Within DFT (r2SCAN), a Ga atom (bonded to 4 O; 2.90 Å from the defect) at interstitial H (charge -1; as a hydroxyl; nearest metals Zn at 2.4 Å, In at 2.5 Å, In at 2.5 Å, In at 2.6 Å and Ga at 2.9 Å) in reduced-density amorphous InGaZnO₄ (ρ = 5.53 g cm⁻³) (remark: such values missed their lab check; a learned potential made the glass; it may ionize in a larger cell; metals trap two of the electrons, and in HSE06 such forms are almost never as stable as charge +1) is found to have a ⁷¹Ga quadrupolar coupling constant C_Q of -26.3 MHz and an asymmetry parameter η of the electric field gradient tensor of 0.33.